First-principles data

homogeneous gas reaction in which Ni(PF₃)₃ oxidatively adds SiH₄ to afford NiH(SiH₃)(PF₃)₃ / ωB97M-V//ωB97X-D3(BJ) (remark: this method missed its lab check on transition metals' reaction enthalpies; a species has a lower, rearranged form; a species is a high-lying triplet, not what would really form) / ΔrH(298 K) 175.7 kJ mol⁻¹ / ΔrG(100 °C, 1 bar) 221.4 kJ mol⁻¹ / ΔrG(200 °C, 1 bar) 233.8 kJ mol⁻¹ / ΔrG(300 °C, 1 bar) 246.0 kJ mol⁻¹ / ΔrG(400 °C, 1 bar) 258.0 kJ mol⁻¹